Computed values

## surface reaction CH3NCH2CHN(CH3)CH3_ads → CH3NCH2CHN(CH2)CH3_ads + H_ads on NiSi(111), Ni/Si termination
RPBE//rev-vdW-DF2 results
activation barrier from the adsorbed reactant: 0.98 eV

## CH2CO(a) → CHCO(a) + H(a) on the Ru(10-15) facet
RPBE//rev-vdW-DF2 results
activation barrier from the adsorbed reactant: 0.57 eV
energy of the transition state relative to the gas-phase reactant: -0.70 eV

## RuO2* → RuO* + O* on the Al-terminated RuAl(100) surface
rev-vdW-DF2 results
remark: this method missed its lab check; an earlier saddle may be higher; only an estimate, as no saddle converged
activation barrier from the adsorbed reactant: 0.55 eV
energy of the transition state relative to the gas-phase reactant: -5.77 eV

## CH2C(O)CHC(CH2)O* dissociation to CH2C(O)CHC(CH)O* + H* on CO/Rh(111) with 6.0 CO species/nm², simulation cell of 1.01 nm² in the surface plane
r2SCAN+rVV10//rev-vdW-DF2 results
remark: the same calculation in rev-vdW-DF2 missed its lab check on clean surfaces' barriers; the slab's lower magnetic state isn't used
activation barrier from the adsorbed reactant: 1.19 eV
reverse activation barrier from the separately adsorbed products: 0.47 eV
energy of the transition state less that on the clean surface, both relative to the gas: 0.22 eV

## the reaction CNH* → CN* + H* on Ir(111)
RPBE//rev-vdW-DF2 results
activation barrier from the adsorbed reactant: 1.55 eV

## reaction Mo((CH3)3CN)2(C2H5)Cl* → Mo((CH3)3CN)2(C2H4)Cl* + H* on Mo(110)
rev-vdW-DF2 results
remark: this method missed its lab check; a bond is so stretched that an adsorbate may be little more than its pieces
activation barrier from the adsorbed reactant: 0.47 eV

## the reaction Ti(HN(CH3)2)(NH2)(Cp)* → Ti(NH2)(Cp)* + HN(CH3)2* on N/Ti-terminated TiN(100)
optB88-vdW//rev-vdW-DF2 results
remark: the same calculation in rev-vdW-DF2 missed its lab check
activation barrier from the adsorbed reactant: 0.23 eV

## dissociation of SiHN(C(CH3)(NCH3))(CH3)* into Me-amd* and SiH* on Si-terminated NiSi2(111), Me-amd: N,N'-dimethylacetamidinate
rev-vdW-DF2 results
remark: this method missed its lab check; the barrier may be too low, as DFT didn't follow the whole path
activation barrier from the adsorbed reactant: 0.72 eV